Calculated properties

PBE0-D3(BJ)/SMD//B3LYP-D4 gives the wet-etch step in which aqueous OH⁻ breaks the Ga-P bond of the GaP cluster model GaCl$_{2}$(H$_{2}$O)-PH$_{2}$ (3 further explicit waters, etchant at 1 mol/L, hydrolysis) (remark: this method missed its lab check; includes the metal's uptake of water; the metal may hold too few waters) a relative Gibbs energy of the pre-reactive complex (25 °C, separated reactants as zero) of -64.0 kJ/mol, a Gibbs free energy of the transition state (Ga–O formation, Ga–P cleavage and H transfer) relative to the separated reactants at 25 °C of 44.0 kJ/mol and a Gibbs free energy change from the separated reactants to the product complex at 25 °C of -59.8 kJ/mol.
ωB97M-V/SMD//B3LYP-D4 predicts that the aqueous cleavage of the P-O bond of PO(OH)2-OSi(OH)3 (a cluster model of phosphosilicate glass) by OH⁻ (3 further explicit waters, etchant at 1 mol/L, direct path with no adduct) (remark: this method missed its lab check) has a relative Gibbs energy of the pre-reactive complex (25 °C, separated reactants as zero) of -94.6 kJ/mol, a Gibbs energy of the transition state relative to the separated reactants (P-O forms, P-O breaks and H transfer, 25 °C) of 31.2 kJ/mol and a Gibbs free energy change from the separated reactants to the product complex at 25 °C of -91.3 kJ/mol.
ωB97M-V/C-PCM//B3LYP-D4 gives HF-mediated Sn–O bond scission in aqueous Sn(CH$_{3}$)(OH)$_{2}$-OSn(OH)$_{2}$CH$_{3}$ (a molecular model of a tin-oxo photoresist) (3 further explicit waters, etchant at 1 mol/L, a path on which the metal first binds the new group) (remark: this method missed its lab check; includes the metal's uptake of water; the metal may hold too few waters; forms with a further bridge, which can be much lower, were left out) a relative Gibbs energy of the pre-reactive complex (25 °C, separated reactants as zero) of -4.8 kJ/mol, a relative Gibbs energy of TS1 (Sn-F formation, 25 °C, separated reactants taken as zero) of -8.6 kJ/mol, a Gibbs free energy at 25 °C of intermediate Int1 (after the metal binds a new ligand other than water, before bond cleavage) referenced to the infinitely separated reactants of -51.8 kJ/mol, a relative Gibbs energy of TS2 (2 H transfers, 25 °C, separated reactants = 0) of 9.3 kJ/mol, a G(INT2) − G(separated reactants) at 25 °C (bond intact, new non-aqua ligand on the metal) of -57.5 kJ/mol and a free energy of the third transition state (3 hydrogen transfers) relative to the isolated reactants at 25 °C of 0.1 kJ/mol.
r2SCAN-D4/SMD//B3LYP-D4 predicts that the aqueous cleavage of the Ti-O bond of Ti(OH)3-OSi(OH)3 (a cluster model of a silicate of Ti) by acid hydrolysis with H3O⁺ (3 further explicit waters, etchant at 1 mol/L, hydrolysis) (remark: this method missed its lab check; includes the metal's uptake of water; the metal may hold too few waters; forms with a further bridge, which can be much lower, were left out) has a relative Gibbs energy of the pre-reactive complex (25 °C, separated reactants as zero) of -2.2 kJ/mol, a relative Gibbs free energy of the Ti–O cleavage TS at 25 °C (separated reactants = 0) of 29.5 kJ/mol and a Gibbs free energy change from the separated reactants to the product complex at 25 °C of 29.3 kJ/mol.